Computed values

Crystal, Functional, a-axis lattice constant [Å], lab value
aluminum antimonide, r²SCAN, 6.183, a = 6.14 Å (300 K)